With vdW-DF-cx, we obtain for FePt₆W in No. 123 a D(E) averaged from about 0.4 eV below to about 0.4 eV above EF of 0.927 states/eV per atom and a maximum atom-resolved spin moment of 3.185 μB.
Calculations on Na₂SbScSe₄ in No. 10 with DFT (PBEsol) (remark: doubtful) yield a reciprocal of the direction-averaged inverse hole effective mass of 0.326 mₑ.
Calculations on Pt₃VZn₂ in No. 123 ((001)-plane biaxial strain: -0.8%) with DFT (r2SCAN) yield a D(E) averaged from about 0.2 eV below to about 0.2 eV above EF of 0.489 states/eV per atom, an elastic strain energy of 1.681 meV per atom and a ⟨σ∥⟩ (tension positive) of -2.517 GPa.
With HISS, we obtain for NiSe₆Ta₂ in No. 12 (2 GPa) a D(E) averaged from about 0.2 eV below to about 0.2 eV above EF of 0.130 states/eV per atom.
With WC, we obtain for SnInO4 in I-4m2 (-3.6% biaxial strain in the (110) plane) a calculated energy band gap of 0.0 eV.
With DFT (r2SCAN), we obtain for AlSiZr₆ in No. 187 an enthalpy of formation of -0.3 eV atom⁻¹.
With hybrid DFT (HSE06), we obtain for AuLi₂S₂Se₂Ta in No. 42 (in the Li₂AgTaSe₂S₂ lattice) a calculated smallest valence-to-conduction band gap at the same k-point of 1.835 eV and a reciprocal of the direction-averaged inverse hole effective mass of 0.942 mₑ.
With LAK, we obtain for GaLi₃ in No. 225 (remark: doubtful: it includes the strain energy of another functional's geometry) an enthalpy of formation of -0.2 eV atom⁻¹.